First-principles data

With HSE06, we obtain for Sb replacing Cd ($\mathrm{Sb_{Cd}}$) in zinc blende CdS (remark: a charge may not be stable) an ε(+3/+2) − E$_{v}$ of 0.36 eV, an E$_{c}$ − ε(+3/+2) of 1.74 eV, an ε(+2/+1) − E$_{v}$ of 0.50 eV and an E$_{c}$ − ε(+2/+1) of 1.61 eV.
With HSE06 on r2SCAN geometries, we obtain for an additional Ba atom in F-doped silica glass (SiOF) with 7% F (averaged over the lowest-energy site in each cell) (remark: not checked against measurements; the glass is a bond-switching model) an ε(+2/0) − E$_{v}$ of 5.08 eV.
Calculations on interstitial Ru in wurtzite AlN in P63mc with DD-RSH-CAM (remark: a lower state may be missing; not converged with the cell's size; less sure for a partly filled d or f shell; this method missed its lab check) yield an ε(-1/-2) − E$_{v}$ of 5.66 eV and an E$_{c}$ − ε(-1/-2) of 0.73 eV.
With r²SCAN, we obtain for a pair made of H at an interstitial site and H at an interstitial site ($\mathrm{H_{i}}$–$\mathrm{H_{i}}$) in ZrSiO$_{4}$ in I4$_{1}$/amd (lowest-energy structure taken separately for each charge) (remark: the pair may not be bound; not checked against measurements) an ε(+2/0) − E$_{v}$ of 2.94 eV, a d(E$_{T}$ − E$_{V}$)/dp, +2/0 level of -2 meV/GPa and a d[E$_{C}$ − ε(+2/0)]/dP of 29 meV/GPa.